- Ni3Cu5 (Cm), +2.25% biaxial strain in the (001) plane, other dimensions held: PBEsol (remark: doubtful) near-Fermi-level density of states (DOS, window half-width ≈ 0.2 eV) 0.817 states/eV per atom, strain energy 13.05 meV/atom